DFT results

crystal	symmetry	method	electrons per atom (filled shells, Co 3d)	band centre from the valence band top (filled shells, Co 3d) [eV]	electrons per atom (filled shells, O 2p)	band centre from the valence band top (filled shells, O 2p) [eV]	electrons per atom (filled shells, H 1s)	band centre from the valence band top (filled shells, H 1s) [eV]
CoBr2·4H2O	P21/c	r2SCAN+U+rVV10	7.2	-2.36	5.0	-4.86	0.4	-7.42